crystal; symmetry; system; functional; remark; result; experiment
wurtzite lithium bromide; P6₃mc, No. 186; -; hybrid DFT (HSE06); -; calculated bandgap 6.04 eV; LiBr (NaCl structure, Fm-3m): band gap 7.95 eV
Ni₄Pd₃Al; Fmmm, No. 69; -; DFT (r2SCAN); -; "a-axis lattice constant 5.252 Å; cell parameter along the b axis 5.245 Å; unit-cell parameter c 14.59 Å; ρ_calc 9.602 g/cm^3; average nearest-neighbor distance ⟨d_NN⟩ 2.585 Å; mean bond length at the Ni site for 12-fold coordination 2.609 Å"; -
TiMo₃Si₂C₆; P3m1, No. 156; Zr(Ti) defect, 1 in 4; hybrid DFT (HSE06); -; substitution energy 0.52 eV; -
SrGaSiH; P3m1; -; DFT (LDA); -; calculated bandgap 0.33 eV; -
Ca₉In₄; I4/m, No. 87; -; PET-OMat-S (machine-learned potential); -; K_0 26 GPa; -
YScRuAg; P4mm, No. 99; neutral Yᵢ defect, 32-atom cell; HSEsol; -; DOS within ~0.4 eV of E_F 0.442 states/eV per atom; -
Co₄NiCu; P3m1, No. 156; -; DFT (r2SCAN); -; ΔE_f 0.04 eV/atom; -
Pd6Ag5Bi; Cmmm; (010) surface, 12.5 Å film; DFT (r2SCAN); -; DOS within ~0.2 eV of E_F 0.260 states/eV per atom; -
MgSc₂InN; P4/mmm, No. 123; O(N) defect, 1 in 8; DFT (LDA); doubtful: it includes the strain energy of another functional's geometry; substitution energy -2.49 eV; -
HfTiNiSi₃; Amm2, No. 38; (010) face, 3.7 Å film; DFT (r2SCAN); -; "DOS within ~0.2 eV of E_F 0.428 states/eV per atom; spin polarisation near the Fermi level -1.29 %; maximum local spin moment 1.104 Bohr magnetons"; -
UMoC2; Pnma; W substituting for Mo, 12.5% W; DFT (r2SCAN); -; "a-axis lattice constant 5.627 Å; cell parameter along the b axis 3.219 Å; unit-cell parameter c 11.04 Å; avg. dopant–NN distance (5 neighbors) 2.154 Å; per-atom volume change ΔV/V_0 0.015 %"; -
Y3CuAl5; P-62m; (10-10) surface, 12.0 Å film; vdW-DF3-opt1; doubtful; DOS within ~0.2 eV of E_F 0.513 states/eV per atom; -
V2Pt3Se5Te5; P1; neutral Te interstitial, 30-atom cell, from the pure elements; r²SCAN+D3(BJ); -; formation enthalpy 2.91 eV; -
Fe₆AlGe; P4/mmm, No. 123; Zn(Ge) defect, 1 in 4; DFT (r2SCAN); -; "a-axis lattice constant 3.642 Å; unit-cell parameter c 7.289 Å; avg. dopant–NN distance (12 neighbors) 2.571 Å; per-atom volume change ΔV/V_0 -0.542 %"; -
CrGe2; Pnma; (001) surface, 4.1 Å film; hybrid DFT (HSE06); -; net magnetization 1.20 μB per atom; -
SrAu₂Cu; R3̄m, No. 166; (112̄0) face, 11.1 Å film; MS-PBEl; -; DOS within ~0.2 eV of E_F 0.304 states/eV per atom; -
bismuth oxyselenide; I4/mmm, No. 139; Ge(O) defect, 1 in 10; SCAN; -; "calculated widest gap in the density of states around E_F 0.274 eV; calculated E_LUMO − E_HOMO 0.000 eV"; -
In2Te; -; (110) film, about 12 Å thick, with Ag for the outermost In; hybrid DFT (HSE06); -; calculated bandgap 0.00 eV; -
SrMnIrP₂; I4̄m2, No. 119; (100) face, 5.9 Å film; DFT (PBEsol); -; work function Φ 3.82 eV; -
Ti₅V₃C₂N₂; Cm, No. 8; Si(C) defect (next to 3 Ti and 3 V), 1 in 4; DFT (PBEsol); -; DOS within ~0.4 eV of E_F 0.658 states/eV per atom; -
Sc₃Te₄; Cmmm, No. 65; La(Sc) defect (site 1 of 2), 1 in 12; DFT (r2SCAN); -; substitution energy -0.25 eV; -
Sc₆FeCoAg₄; Amm2, No. 38; -; DFT (r2SCAN); -; "DOS within ~0.4 eV of E_F 0.715 states/eV per atom; ΔH_mix relative to Sc₃CoAg₂ (Cmmm) and Sc₃FeAg₂ (Cmmm) 0.784 meV atom⁻¹"; -
SrAg₂Al₂; I4/mmm, No. 139; -; DFT (PBEsol); -; lowest optical phonon frequency at Γ (imaginary shown as negative) 81.74 cm^-1; -
YCuOSe; P4/nmm, No. 129; (100) face, 5.8 Å film; DFT (r2SCAN); -; ionization potential 3.37 eV; -